Calculated properties

monoclinic Th2MnS5 in C2/c, monoclinic / r²SCAN+rVV10 / mean atomic volume 21.8 Å3/atom
tetragonal CuZrSiP in P4/nmm, tetragonal, compare: mixture / PBE against the same mixture / formation energy from competing phases (GGA-PBE) -3 meV/atom
Cr2UO6 in P-31m / r²SCAN+rVV10 / E_f -2.86 eV atom⁻¹
rhombohedral MnHgO3 in R-3c, rhombohedral / DFT-r2SCAN / mass density 9.53 g/cm^3 / decomposition energy (negative if stable) 134 meV/atom / atomization energy per atom 3.67 eV atom⁻¹